Simulation summary

crystal  system  method  remark  energy to press the molecule through the layer, relative to the gas [eV]
SiH3CH3 on CH3O-covered, Si-terminated NbSi2(10-12) (CH3O coverage 7.8 nm⁻²)  cell cross-section 1.53 nm^2  rev-vdW-DF2  a rough estimate, and no saddle; the path's top lies elsewhere  0.53
Al(CH3)2Cl on Al-terminated RuAl(100) pre-covered with 2.5 EtCp nm⁻²  cell cross-section 1.61 nm^2  r2SCAN+rVV10//rev-vdW-DF2  the search may have missed a lower arrangement of the layer; a rough estimate, and no saddle  0.07
AlI3 adsorbed on Al-terminated Al3Ta(110) precovered with 8.6 CH3 per nm²  1.4 nm² cell  RPBE//rev-vdW-DF2  the layer has a lower arrangement that the search missed; a rough estimate, and no saddle; the path's top lies elsewhere  4.12